Calculations on Ag2GeSTe2(010) surface in Cmc21 (7.3 Å film) with HSE06 yield a calculated band gap of 1.5 eV. With v2-sregTM, we obtain for PtGaGe(110) surface in F-43m (10.5 Å film) (remark: doubtful) a D(E) averaged from about 0.2 eV below to about 0.2 eV above EF of 0.376 states/eV per atom. With r²SCAN+rVV10, we obtain for P substituting for Sb in Sb2Se2Te in R-3m (1 in 14) a unit-cell edge length a of 4.118 Å, a length of lattice vector c of 29.82 Å, an average bond length at the dopant site (6 nearest neighbors) of 2.863 Å and a relative change in volume per atom of 0.254 %. Calculations on YZn2Sn2(001) surface in Cmcm (8.6 Å film) with optPBE-vdW yield a work function Φ of 4.1 eV. Calculations on V2Co2Au in P4/mbm with HSE06 yield a calculated band gap of 0.0 eV. With PBEsol, we obtain for the neutral Va_W defect (4-fold site) in W3B2 in P4/mbm (30-atom cell, W-rich) a ΔEf of 1.2 eV. With r2SCAN, we obtain for the neutral O_i defect in SrIn5 in P6/mmm (36-atom cell, Sr-rich) (remark: doubtful) a ΔEf of -2.9 eV. Calculations on LaIrGe2Si(100) surface in I4mm (4.4 Å film) with HSE06 (remark: doubtful: it includes the strain energy of another functional's geometry) yield an E_surf of 1.3 J/m². With PBEsol, we obtain for Na3AuCo4O8 in Imm2 a V/N of 10 Å^3/atom. With MACE-MPA-0 (machine-learned potential), we obtain for Hf3NbCN2 in Imm2 (remark: without LO-TO splitting) a highest phonon wavenumber at q = 0 (without LO–TO splitting) of 520 cm⁻¹. With r2SCAN, we obtain for the Pb_Ir defect in L10 VIr (1 in 16) a unit-cell edge length a of 2.741 Å, a length of lattice vector c of 3.698 Å, an average bond length at the dopant site (12 nearest neighbors) of 2.812 Å and a relative change in volume per atom of 1.851 %. Calculations on KNaSmNbO5(100) surface in P4/nmm (5.6 Å film) with HISS yield a calculated band gap of 4.8 eV. Calculations on NiTi2O5 in Cmcm with r2SCAN yield a highest spin moment of any atom of 1.653 μB. Calculations on AlZn7S5Te3 in P1 (middle pair) with AM05 (remark: doubtful: it includes the strain energy of another functional's geometry) yield a pair interaction energy E_int (negative values indicate attraction) of -0.165 eV. Calculations on the Au_Ag defect (11-fold site) in YAg6Al4 in P-6m2 (1 in 18) with PBEsol yield a D(E) averaged from about 0.4 eV below to about 0.4 eV above EF of 0.337 states/eV per atom. Calculations on Ca2Ni2GaC in Immm with MACE-MPA-0 (machine-learned potential) yield a VRH shear modulus G of 28.05 GPa, a Young's modulus (Voigt–Reuss–Hill average) of 73.15 GPa, a Poisson's ratio (Hill) of 0.304, an isotropic aggregate VP of 4.853 km/s, a polycrystalline shear wave velocity of 2.575 km/s and a Debye temperature derived from elastic moduli of 325.3 K. Calculations on a neutral C-on-N antisite (site 3 of 3) in Ti2Nb2CN3 in P4mm (32-atom cell, from the pure elements) with r²SCAN+SOC yield a ΔEf of 0.8 eV. Calculations on Ga2Al3P5(100) surface in C2 (4.3 Å film) with TASK yield a calculated band gap of 1.7 eV. Calculations on the neutral Va_W defect (next to 2 Mo and 6 Ta) in Ta5W6Mo in Immm (24-atom cell) with HSE06 yield a D(E) averaged from about 0.4 eV below to about 0.4 eV above EF of 0.634 states/eV per atom. With r2SCAN, we obtain for the neutral Va_Cr defect (6-fold site) in MgCr5S8 in I-4m2 (28-atom cell) a D(E) averaged from about 0.4 eV below to about 0.4 eV above EF of 0.254 states/eV per atom, a spin polarization P close to the Fermi level of 98.79 %, a net μ_spin per cell of 26 μB and a highest spin moment of any atom of 3.104 μB. Calculations on KTlSe2 in I4/mcm with r2SCAN yield an elastic tensor component C44 of 9.36 GPa, a Poisson's ratio (Hill) of 0.256, an isotropic aggregate VP of 2.647 km/s, a polycrystalline shear wave velocity of 1.516 km/s and a Debye temperature derived from elastic moduli of 162.2 K. With HSE06, we obtain for RaSrCdSb2(110) surface in Cmc21 (9.4 Å film) an ionisation energy of 3.3 eV. Calculations on NaNiAsO4 in P-1 with HSE06 yield a unit-cell edge length a of 4.966 Å and a length of lattice vector c of 26.44 Å. Calculations on a neutral Zr-on-Y antisite (site 2 of 3) in Y5ZrSb6 in C2/m (36-atom cell) with PBEsol yield a D(E) averaged from about 0.4 eV below to about 0.4 eV above EF of 0.329 states/eV per atom. With BEEF-vdW, we obtain for a neutral Co-on-Ru antisite in RuCo2Cu in P4/mmm (32-atom cell) a D(E) averaged from about 0.4 eV below to about 0.4 eV above EF of 1.113 states/eV per atom, a spin polarization P close to the Fermi level of -40.42 %, a net μ_spin per cell of 38.77 μB and a highest spin moment of any atom of 1.785 μB. Calculations on CaMgAl(10-10) surface in P-62m (6.8 Å film) with PBEsol yield an E_surf of 1.0 J/m². Calculations on a neutral I-on-Br antisite in Cs2PdI2Br4 in I4/mmm (36-atom cell, from the pure elements) with HSE06 (remark: doubtful: it includes the strain energy of another functional's geometry) yield a ΔEf of 0.4 eV. Calculations on FeIr2Ni8 in C2/m with HISS yield a D(E) averaged from about 0.4 eV below to about 0.4 eV above EF of 0.299 states/eV per atom, a spin polarization P close to the Fermi level of -25.95 % and a highest spin moment of any atom of 3.495 μB. Calculations on Zr4GaPN2 in P-6m2 with HSEsol yield a D(E) averaged from about 0.4 eV below to about 0.4 eV above EF of 0.235 states/eV per atom. Calculations on the (001) surface of YVGe in P4/nmm (7.6 Å film) with PBEsol yield a net spin moment of 0.0 Bohr magnetons per atom. With r2SCAN, we obtain for a neutral Li interstitial in Ba4NiO6 in R-3c (44-atom cell, from the pure elements) a ΔEf of -0.8 eV. Calculations on the Nb_Si defect in SiTe2 (silicon ditelluride) in C2/c (1 in 12) with r²SCAN+D3(BJ) yield a calculated widest DOS gap near the Fermi level EF of 0.326 eV and a calculated electronic gap between occupied and empty levels of 0.326 eV.